Simulation summary

At the r2SCAN level, CrFe4Pd (F-43m, no. 216) shows a local magnetic moment on Cr of -3.49 μB, a local magnetic moment on Fe of 2.75 μB and a local magnetic moment on Pd of 0.29 μB.
According to r2SCAN, zinc pyroarsenate (C2/c, no. 15) has a second-order elastic constant C11 of 153 GPa, a second-order elastic constant C12 of 70.6 GPa, a second-order elastic constant C13 of 65.5 GPa, a second-order elastic constant C22 of 170 GPa, a second-order elastic constant C23 of 78.1 GPa and a second-order elastic constant C33 of 139 GPa.
At the r2SCAN level, the 237Np Mössbauer spectrum of Bi2NpO6 (Pnnm) shows a Np Mössbauer isomer shift with respect to NpAl2 of -57 mm/s.
According to r2SCAN, Rh2GaAl8 (C2/m) has a second-order elastic constant C44 of 65.3 GPa, a second-order elastic constant C55 of 76.2 GPa, a second-order elastic constant C66 of 59.8 GPa, a second-order elastic constant C15 of 9.4 GPa, a second-order elastic constant C25 of -8.7 GPa and a second-order elastic constant C35 of 1.9 GPa.
At the r2SCAN level, SrAuGa2Al (Imm2, no. 44) shows a Vzz at the Sr nucleus of 3.92 ×10²¹ V/m², an asymmetry parameter of the electric field gradient at Sr of 0.05, a Sr quadrupolar coupling magnitude of 28.9 MHz, a position of the highest-frequency peak in the strontium NQR spectrum of 4.82 MHz, a Vzz at the Al nucleus of -1.81 ×10²¹ V/m² and an asymmetry parameter of the electric field gradient at Al of 0.49.
According to r2SCAN, FeCo2Ni9 (P4/mmm) has a spectral extent of optical hyperbolicity of 0.00 eV and an average interband ε₂ between 800 and 2500 nm of 34.
According to r2SCAN, Eu2Re6S11 (R-3c) has an occupied S 3p band center relative to the valence band maximum of -4.41 eV.
According to r2SCAN, SrPdGe2 (Cmcm, no. 63) has a 4d-projected local density of states at the Fermi level per eV per strontium atom of 0.36, a 4d-projected local density of states at the Fermi level per eV per palladium atom of 0.30, a 4s-projected local density of states at the Fermi level per eV per germanium atom of 0.062 and a 4p-projected local density of states at the Fermi level per eV per germanium atom of 0.45.
At the r2SCAN+rVV10 level, K2YPaS4 (P2/m, no. 10) shows a Fermi-level density of states g(EF) in the presence of SOC of 0.30 per eV per atom.
At the r2SCAN+rVV10 level, Rb2KSbSe4 (I-42m, no. 121) shows a Vzz at the Rb nucleus of -5.96 ×10²¹ V/m², an asymmetry parameter of the electric field gradient at Rb of 0.21, a Rb quadrupolar coupling magnitude of 19.2 MHz, a position of the highest-frequency peak in the rubidium NQR spectrum of 9.69 MHz, a Vzz at the K nucleus of -2.55 ×10²¹ V/m² and an asymmetry parameter of the electric field gradient at K of 0.00.
At the r2SCAN level, BaIrAgGe (P4/nmm) shows an ε2^inter(0.5 eV) of 14, an ε2^inter(0.75 eV) of 25, an ε2^inter(1 eV) of 18, an ε2^inter(1.25 eV) of 15, an ε2^inter(1.5 eV) of 15 and an ε2^inter(2 eV) of 14.
According to r2SCAN, Sc5NbZn4 (P4/mmm, no. 123) has a DOS(EF) of 0.81 per eV per atom.
According to r2SCAN, SrNi2Sb2 (P4/nmm) has a ħω_p (intraband, unscreened) of 4.09 eV, a lowest principal unscreened plasma frequency of 2.54 eV, a lowest volume plasmon energy Ep of 14.43 eV, a negative of the ratio of the real to the imaginary part of the permittivity at 633 nm of 0.25, a total solar absorptance of an opaque surface of 45 % and a visible transmittance T_vis at a film thickness of 10 nm of 47 %.
At the r2SCAN level, Ag2HgRuF8 (P2/m, no. 10) shows an absolute value of the spin moment μS at the Ru site (SOC included) of 1.13 μB.
At the r2SCAN+rVV10 level, In(NH3)(NH2)F2 (P2_1/c, no. 14) shows a shear modulus of elasticity of 17.0 GPa, an E-modulus of 45.1 GPa, a Poisson's ratio (μ) of 0.33, a ρ_calc of 3.52 g/cm³, a bulk modulus of 41.3 GPa and an A^U of 0.80.
According to r2SCAN, Sr2Pd4Bi3 (Cmce, no. 64) has a volume of 23.8 Å3/atom.